Computed values

At the a mean-field microkinetic model on rev-vdW-DF2 (worse than guessing on published processes) level, thermal ALD of Ru on Ru(0001) from Ru(EtCp)(dmpd), then O2, then NH3 (doses: 10 Pa for 2 s then 100 Pa for 10 s then 100 Pa for 10 s, with 5 s purges, dmpd: 2,4-dimethylpentadienyl) (remark: this model missed its lab check; the model has no sink for the precursor's carbon, so any that stays limits growth; self-limited growth) shows a net Ru growth per cycle (400 °C) of 1.6 atoms/nm².